DFT results

bare (111) surface of cubic bixbyite Y2O3, surface Y atom (bonded to 5 O, and to Cl of the adsorbate; 1.1 Å below the adsorbate-free surface's top heavy atom; Y-O 2.17 to 2.55 Å, Y-adsorbate Cl 2.91 Å) beside reacted HfCl4 (split into Cl3Hf (on O and Y) and Cl (on Y)), coverage = 0.52/nm2 by HSE06 ΔSCF on r2SCAN+rVV10 geometries (remark: its lab check passed, but had no case like this; other products may be lower; less sure for a transition metal in a compound) => Y 3d5/2 binding energy shift relative to the substrate peak 0.76 eV